tetragonal YAg2Zn2 [I4/mmm]; DFT-PBEsol; formation energy -0.24 eV/atom
B19 TiAu martensite, (001) plane strained biaxially by +1.5%, remaining dimensions unchanged; EAM (force field); E_strain 6.652 meV per atom; average in-plane stress (tensile positive) 3.842 GPa
Cd3ZnS3Te [R3m]; BLYP; calculated band gap 0.63 eV
monoclinic Pb2Ge3C [Cm]; DFT-r2SCAN; crystal density 7.428 g cm⁻³; average distance from each atom to its closest neighbor 2.269 Å; unit-cell parameter a 13.43 Å; unit-cell edge length b 4.049 Å; cell length c 5.846 Å; conventional-cell β 115.0 deg
tetragonal CaBeZn2O4 [I-42m]; DFT-HSE06; calculated smallest valence-to-conduction band gap at the same k-point 3.923 eV
Ba2CaCl6 [P-62m]; DFT-r2SCAN; crystal density 3.636 g cm⁻³; average distance from each atom to its closest neighbor 3.064 Å; unit-cell parameter a 8.022 Å; cell length c 4.323 Å; average distance from the Ca site to its 9 nearest neighbors 3.020 Å
tetragonal CaMg2Al2 [I4/mmm]; LAK (remark: doubtful: it includes the strain energy of another functional's geometry); formation energy -0.09 eV/atom
trigonal hafnium tungstate [P-3m1], (0001) plane strained biaxially by +1.6%, remaining dimensions unchanged; HSE06+D3; lowest zone-center optical phonon frequency (negative if imaginary) 66.29 1/cm
tetragonal Ga2PSb [I-42d]; DFT (LDA); calculated band gap 0.89 eV
tetragonal Ag8Al [I4/mmm]; HISS; calculated band gap 0.00 eV
TaZr2SiC4 [P3m1], at 4.5 GPa; DFT-r2SCAN (remark: without LO-TO splitting); highest phonon wavenumber at q = 0 (without LO–TO splitting) 815 1/cm
orthorhombic ScZnGaSi [Pmmm]; MACE-MPA-0 (machine-learned potential); volume 16.4 Å³/atom
rhombohedral sodium hydrogen selenide [R-3m]; MACE-MPA-0 (machine-learned potential); formation energy -0.62 eV/atom; vs observed: NaHSe (phase not stated): formation enthalpy = -27.8 kcal/mol (298 K)
1T-HfSe2 [P-3m1], -1.5% uniaxial strain along [11-20], other dimensions held; rev-vdW-DF2; E_strain 2.220 meV per atom; tension-positive uniaxial stress -1.865 GPa
hexagonal GaBr2I [P6_3/mmc], -1.5% isotropic strain within the (11-20) plane; DFT-HSE06; calculated smallest valence-to-conduction band gap at the same k-point 2.038 eV
monoclinic AgGeSeS2 [C2/m], -1.5% isotropic strain within the (001) plane; HSE06+D3(BJ); volume 21.6 Å³/atom
monoclinic Gd2La2ON3 [Pm]; SevenNet-l3i5 (machine-learned potential); Debye temperature Θ_D from the average sound velocity 363.7 K
cubic ZrAuPdAl [F-43m]; r²SCAN+SOC; formation energy -0.73 eV/atom
tetragonal Li2ScBS4 [I-4]; MACE-MPA-0+D3(BJ) (machine-learned potential); shear modulus (VRH average) 16.13 GPa; Hill Young's modulus E_H 44.02 GPa; single-crystal elastic constant C11 72.54 GPa; single-crystal elastic constant C12 36.77 GPa; single-crystal elastic constant C13 50.80 GPa; single-crystal elastic constant C33 69.15 GPa
rhombohedral barium nitride [R-3c]; DFT-HSE06; calculated band gap 0.76 eV
TaMo7 [Im-3m]; EAM (force field); lowest zone-center optical phonon frequency (negative if imaginary) 128.6 1/cm
NaCaAlH6 [F-43m]; DD-r²SCANH; calculated smallest valence-to-conduction band gap at the same k-point 4.365 eV
rhombohedral KTlPb2Br6 [R3]; DFT-HSE06 (remark: without LO-TO splitting); highest phonon wavenumber at q = 0 (without LO–TO splitting) 145 1/cm
orthorhombic Ga3AlNAs3 [Pmm2]; DFT-HSE06; formation energy -0.30 eV/atom
hexagonal WCo5 [P-62m]; DFT-HSE06 (remark: doubtful); volume 12.5 Å³/atom
trigonal Ga2AlN3 [P3m1], +3% axial strain in the [0001] direction; HSE06+BSE; refractive index at λ = 589 nm from the Bethe–Salpeter equation 2.358
cubic PtCoSi [F-43m]; MACE-MPA-0 (machine-learned potential); volume 13.9 Å³/atom
HgB2C8N8 [P-3m1]; DFT (LDA) (remark: doubtful); hole effective mass m_h* harmonically averaged over directions 5.083 m0
monoclinic KNaIn2IBr3 [Pm]; DFT-PBEsol; volume 34.3 Å³/atom
triclinic Pt2S2ClF3 [P1]; vdW-DF3-opt1; volume 17.7 Å³/atom
hexagonal W2AlC [P6_3/mmc], -1.5% isotropic strain within the (10-10) plane; optB88-vdW; volume 13.1 Å³/atom
monoclinic MgVI4 [P2/m]; r²SCAN+D3(BJ)-ATM; net spin moment 0.50 μB per atom